First-principles data

Compound, Symmetry, System, Method, Remark, Result
WB, -, "(100)-oriented slab, about 10 Å thick, with V for the outermost W", DFT (PBEsol), -, mean density of states in a window of roughly ±0.2 eV centred on EF 0.606 states/eV per atom; spin polarization ratio near the Fermi energy -12.90 %; largest local magnetic moment (spin contribution) 0.316 Bohr magnetons
HfPtPd2 (001), #63, 6.9 Å film, r2SCAN+SOC, -, mean density of states in a window of roughly ±0.2 eV centred on EF 0.475 states/eV per atom
MgAu2Ga (10-10), #194, 11.4 Å film, DFT (r2SCAN), -, mean density of states in a window of roughly ±0.2 eV centred on EF 0.335 states/eV per atom
MgTaGe, -, "(001)-oriented slab, about 14 Å thick (on the ordered crystal's own axes)", optB88-vdW, -, mean density of states in a window of roughly ±0.2 eV centred on EF 0.589 states/eV per atom
TaRu2In (110), #225, 8.9 Å film, BEEF-vdW, doubtful, mean density of states in a window of roughly ±0.2 eV centred on EF 0.634 states/eV per atom
HfIrGe (100), #62, 12.9 Å film, BEEF-vdW, -, mean density of states in a window of roughly ±0.2 eV centred on EF 0.459 states/eV per atom
PtCuAl3, P3m1, -, DFT (r2SCAN), -, mean density of states in a window of roughly ±0.2 eV centred on EF 0.187 states/eV per atom
Sr2InSn (100), #11, 12.5 Å film, DFT (PBEsol), -, mean density of states in a window of roughly ±0.2 eV centred on EF 0.702 states/eV per atom